Calculations on the (001) surface of W6GeSi (Pmma) with DFT-r2SCAN yield a surface energy of 1.61 J m⁻². Calculations on Ga5IrSi3O15 (P21/m) with HSE06 with spin-orbit coupling where it matters, at 300 K yield a conduction-band DOS effective mass from HSE06 of 0.40 m0. With DFT-r2SCAN, we obtain for TaMoN2 (P63/mmc) an average volume per atom of 10.4 Å^3/atom. With DFT-HSE06, we obtain for ThTe2 (Pnma) a calculated VBM–CBM gap of 0.59 eV. Calculations on LaCu4Al (Cmmm) with DFT-r2SCAN yield a K0 of 104 GPa. Calculations on the (10-2) surface of PdSn7Si16O48 (P2) with DFT-r2SCAN yield a surface energy of 1.31 J m⁻². With DFT-r2SCAN, we obtain for Lu2MgHfO6 (P21/c) (remark: without LO-TO splitting) a top zone-centre optical mode of 704 1/cm. Calculations on Ca16AuTi15O46(O2) (P1) with r2SCANh yield a density of 4.28 g/cm3 and a signed distance to the hull of all other phases (positive above) of 45 meV atom⁻¹. With r2SCAN+rVV10, we obtain for HgW7F48 (Pm) an average volume per atom of 13.5 Å^3/atom. With DFT-r2SCAN, we obtain for 3R-AgNiO2 an elongation of the equilibrium morphology of 1.89, a flatness of the Wulff construction of 1, a proportion of the equilibrium particle surface occupied by the dominant facet type of 85 %, an area-weighted mean surface energy from the Wulff construction of 0.77 J m⁻², an energy of formation for a particle 5 nanometres in size of -0.723 eV atom⁻¹ and an equilibrium morphology sphericity of 0.80. Calculations on Hf4TaCu3Tl (Cmcm) with DFT-r2SCAN yield a ΔHf of -0.06 eV atom⁻¹. Calculations on the (100) surface of CuGaOS (P21/c) with the study of adsorption in HSE06 (starting from r2SCAN's structures) yield a HSE06 adsorption energy of CO of -0.47 eV. With DFT-r2SCAN, we obtain for the (10-10) surface of WN2 (P6422) a VBM depth below vacuum of 6.32 eV. Calculations on Zn2PCl (I-42d) with HSEsol yield an average volume per atom of 21.5 Å^3/atom. Calculations on AgZn2GaTe4 (I-42m) with r2SCAN+rVV10 yield a calculated VBM–CBM gap of 1.26 eV. With DFT-HSE06, we obtain for GaBO3 (P6322) a calculated minimum direct band gap of 5.80 eV, a bandgap calculated with spin–orbit coupling (SOC) of 5.11 eV, a density of 4.89 g/cm3 and a signed distance to the hull of all other phases (positive above) of 83 meV atom⁻¹. Calculations on the H_i defect in Zn2SiO4-II with DFT-r2SCAN yield a change in total magnetic moment of the cell on adding one H atom of 0.00 Bohr magnetons. Calculations on FeNi5Ga2 (P4/mmm) with DFT-r2SCAN yield a magnetic moment of 0.51 Bohr magnetons per atom. Calculations on Ta4S9 (R3m) with r2SCAN+rVV10 yield an average volume per atom of 22.6 Å^3/atom. With DFT-r2SCAN, we obtain for the V_Cu^0 defect in CuCd2InS4 (I-42m) (Cu-rich) an E_form of 0.90 eV. With DFT-r2SCAN, we obtain for MgSi2O5 (C2/c) a signed distance to the hull of all other phases (positive above) of 97 meV atom⁻¹. Calculations on SrBi2O4 (I4/mmm) with r2SCANh yield a calculated VBM–CBM gap of 1.35 eV. Calculations on Ca4Nb2O9 (P21/c) with DFT-HSE06 yield a calculated minimum direct band gap of 4.99 eV. With DFT-r2SCAN, we obtain for the (112) surface of TiP2 (I4/mcm) a surface energy of 1.27 J m⁻².